We ran HSE06 on r²SCAN geometries on an In atom (bonded to 6 O; 2.71 Å from the defect) at interstitial H (charge +1; as a hydroxyl; nearest metals Zn at 2.2 Å, Zn at 2.4 Å, Zn at 2.5 Å, Ga at 2.5 Å and In at 2.7 Å) in amorphous mixed oxide of indium, gallium and zinc in the atomic proportions 1:1:2 (remark: such values missed their lab check, which had only other elements; a learned potential made the glass) and found that its ¹¹⁵In quadrupole coupling C_Q (eQV_zz/h) is 216 MHz.
We ran LAK on r²SCAN geometries on an In atom (bonded to 6 O; 3.78 Å from the defect) at interstitial H (charge -1; as a hydroxyl; nearest metals Ga at 2.4 Å, Ga at 2.5 Å, Zn at 2.8 Å, Ga at 2.9 Å and Ga at 3.1 Å) in a-InGaZnO4 (remark: such values missed their lab check, which had only other elements; a learned potential made the glass; metals trap two of the electrons, and in HSE06 such forms are almost never as stable as charge +1) and found that its ¹¹⁵In quadrupole coupling C_Q (eQV_zz/h) is 247 MHz.
When an In atom (bonded to 5 O; to 6 O without the defect; 3.40 Å from the defect) at an O vacancy holding one H (charge -1; as H on metal; the missing O was bonded to 2 In and 1 Ga; nearest metals In at 1.4 Å, In at 1.9 Å, Ga at 2.2 Å, In at 3.4 Å and In at 3.4 Å) in amorphous In-Ga oxide (In:Ga = 2:1) is calculated with HSE06 on r²SCAN geometries (remark: such values missed their lab check, which had only other elements; a learned potential made the glass; metals trap two of the electrons, and in HSE06 such forms are almost never as stable as charge +1), the ¹¹⁵In quadrupole coupling C_Q (eQV_zz/h) is -273 MHz.
We ran LAK on r²SCAN geometries on an In atom (bonded to 5 O at 2.08 to 2.19 Å) (the higher in coupling of 2 such) in amorphous In-Ga-Zn oxide (In:Ga:Zn = 2:1:1) (defect-free, quenched sample 1) (remark: such values missed their lab check, which had only other elements; a learned potential made the glass) and found that its ¹¹⁵In quadrupole coupling C_Q (eQV_zz/h) is -138 MHz.